Computed values

Within r2SCAN+D3(BJ), P_{S} (site 1 of 8) in NbZrHf2S8 [P3m1, No. 156] (sublattice concentration 1/24) is found to have a lattice parameter a of 3.581 angstrom, a lattice constant c of 23.20 angstrom, an average distance from the impurity site to the 3 nearest atoms of 2.562 angstrom and an atomic volume change ΔΩ/Ω0 of -0.960 %. In_{Ge} in AlYGeO5 [Pbam, No. 55] (sublattice concentration 1/4) was studied in r2SCAN meta-GGA, where its lattice parameter a equals 7.317 angstrom, its lattice parameter b equals 8.425 angstrom, its lattice constant c equals 5.665 angstrom, its average distance from the impurity site to the 5 nearest atoms equals 2.052 angstrom and its atomic volume change ΔΩ/Ω0 equals 3.114 %. Pb_{In} in InAgLi2Cl6 [R3, No. 146] (sublattice concentration 1/4) was studied in r2SCAN meta-GGA, where its lattice parameter a equals 6.546 angstrom, its lattice constant c equals 18.05 angstrom, its average distance from the impurity site to the 6 nearest atoms equals 2.829 angstrom and its atomic volume change ΔΩ/Ω0 equals 2.531 %. S substituting for P (next to 1 Al and 3 In) in In2Al5P2As5 [R3m] (25% S) was studied in r2SCAN meta-GGA, where its lattice parameter a equals 4.054 angstrom, its lattice constant c equals 70.60 angstrom, its average distance from the impurity site to the 4 nearest atoms equals 2.596 angstrom and its atomic volume change ΔΩ/Ω0 equals 1.036 %.